crystal  space group  system  method  MLIP-BTE ⟨κ_lat⟩ at 300 K [W/m-K]  lattice thermal conductivity along the most conductive direction at 300 K from the Boltzmann transport equation with a machine-learned potential [W/m-K]  min. principal κL (300 K, BTE, MLIP) [W/m-K]  anisotropy factor κ_lat(max)/κ_lat(min) at T = 300 K from the BTE with MLIP force constants  isotopically pure mean κL at 300 K (MLIP, BTE) [W/m-K]  mean ratio of phonon linewidth to phonon frequency at 300 K from the Boltzmann equation with MLIP force constants [%]
Mg3Cs2Te4  Ibam, orthorhombic  temperature: 300  Boltzmann equation in PET-MAD, on a structure that the potential relaxed and DFT didn't  0.61  0.76  0.42  1.84  0.63  2.72